DFT results

SiO2 (amorphous, 4.1 surface OH per nm²), C atom (in a molecule with no bond to the surface; bonded to 2 H and 2 C) of intact adsorbed (3-aminopropyl)triethoxysilane, adsorbate coverage of 0.69 per nm²
functional: r2SCAN+rVV10
remark: one small patch, and a learned potential made the glass; the surface is metastable, as it has a lower form
shortest bond length C-H: 1.09 Å
longest bond length C-H: 1.10 Å
shortest bond length C-C: 1.52 Å
longest bond length C-C: 1.54 Å
height above the adsorbate-free surface's top heavy atom: 1.7 Å

bare Mo(110), C atom (bonded to 3 H and Pt, and to Mo of the surface) of intact adsorbed Pt(MeCp)Me3, coverage 0.89 per nm²
functional: r2SCAN+rVV10
remark: partly dissociated, with a bond stretched by over 18%
shortest bond length C-H: 1.09 Å
longest bond length C-H: 1.15 Å
bond length C-Pt: 2.10 Å
bond length C-Mo (to the surface): 2.46 Å
height above the adsorbate-free surface's top heavy atom: 2.6 Å

Ru(0001), with a quarter layer of O in hcp hollows (2×2), C atom (bonded to 3 H and Si; C-Si 1.90 Å) of intact adsorbed SiMe4, coverage 0.99 per nm²
functional: r2SCAN+rVV10
shortest bond length C-H: 1.09 Å
longest bond length C-H: 1.12 Å
height above the adsorbate-free surface's top heavy atom: 1.5 Å